formula  symmetry  functional  magnetic moment [μB per atom]
LuOF  P4/nmm  rev-vdW-DF2  0.00
UO₃  Cmmm  r2SCAN meta-GGA  0.00
Sr₂CeO₄  Pbam  r2SCAN meta-GGA  0.00
OsSbSe  P21/c  r2SCAN meta-GGA  0.00